formula & symmetry & system & functional & remark & result \\
\hline
Y3Fe2Si3 & No. 63 & helium interstitial & DFT-r2SCAN & - & change in total magnetization of the cell upon insertion of one He atom 0.38 μ_B \\
YSc2Mg2(110) surface & No. 63 & - & DFT-r2SCAN & - & specific surface energy 1.13 J m-2 \\
PtGeS & No. 29 & - & a search for surface states (r2SCAN) & - & theoretical surface electronic gap from a semilocal exchange-correlation functional 0.70 eV \\
Ca12V7TcO32 & No. 1 & - & DFT-r2SCAN & - & ρ 3.62 g/cm^3; energy relative to competing phases 7 meV atom⁻¹; E_coh 5.98 eV atom⁻¹ \\
ordered Hf0.5Ti1.5As & No. 107 & - & DFT-r2SCAN & - & volume 16.6 Å³ per atom \\
Cs4SrBr6 & R-3c & - & r2SCAN+rVV10 & - & bulk modulus B 14 GPa \\
monoclinic zinc diarsenide(120) surface & - & - & DFT-r2SCAN & perhaps lowered by a distortion & specific surface energy 0.57 J m-2 \\
Ca2HfO4 & Pbam & (111) surface & DFT-r2SCAN & with the H2O split & adsorption energy E_ads of H2O on a surface metal or metalloid cation -2.05 eV; adsorption energy difference (H2O minus NH3) at a metal or metalloid cation site -1.03 eV \\
orthorhombic Bi2Se3 & Pnma & neutral Se vacancy & r2SCAN+D4 & - & ΔM_tot per vacancy 0.00 μ_B \\
RbGdW2O8(010) surface & No. 15 & - & HSE06, as a correction to r2SCAN+U+rVV10 & - & HSE06-calculated ionization energy (IE) 5.50 eV; electron affinity (EA) from the HSE06 hybrid functional 0.41 eV \\
LiTiSi2O6 pyroxene(31-1) surface & - & - & DFT-r2SCAN & - & r2SCAN molecular adsorption energy of CH4 -0.16 eV \\
BiAuO3 & No. 62 & - & r2SCAN+rVV10 & - & formation enthalpy -0.77 eV atom⁻¹ \\
Y5Si4(100) surface & No. 14 & - & DFT-r2SCAN & on (100), next to Si and Y, at a higher saddle than the lowest, with the bond at 2.06 Å & transition-state (TS) energy for N2 splitting at the r2SCAN level 0.028 eV \\
SrCu3Al5 & No. 63 & - & DFT-r2SCAN & - & modulus of rigidity (G) 48 GPa; E-modulus 121 GPa \\
NdPd2Ge(101) surface & No. 62 & - & DFT-r2SCAN & - & specific surface energy 1.19 J m-2 \\
Sr4SnN4 & No. 2 & - & DFT-HSE06 & with spin-orbit coupling & energy relative to competing phases 51 meV atom⁻¹ \\
Li2V12O29 & No. 12 & - & r2SCAN+U & - & ρ 3.61 g/cm^3; energy relative to competing phases 40 meV atom⁻¹; DOS(EF) 0.08 per eV per atom \\
YMoN2(10-12) surface & No. 194 & - & DFT-r2SCAN & - & electron work function 3.06 eV \\
AgMg2AlSe4 & I-42m & - & r2SCAN+rVV10 & - & E_form of the lowest-energy stoichiometric antisite pair 0.46 eV \\
Pr6P5 & No. 12 & - & r2SCAN+rVV10 & 4f moments left out; the magnetic order is undecided & net magnetization 0.09 μB/atom \\
Mg4Hg3Ga & P4/mmm & - & DFT-r2SCAN & - & ρ 7.93 g/cm^3; energy relative to competing phases 17 meV atom⁻¹; E_coh 1.58 eV atom⁻¹; DOS(EF) 0.30 per eV per atom \\
Sr2Bi2O5 & No. 62 & - & DFT-r2SCAN & - & volume 19.0 Å³ per atom \\
Bi4SiTe7 & No. 164 & - & DFT-HSE06 & - & theoretical Eg^dir 0.97 eV; theoretical E_gap with SO coupling 0.00 eV \\
Ti6Fe7Al16 & No. 225 & - & DFT-r2SCAN & - & formation enthalpy -0.33 eV atom⁻¹ \\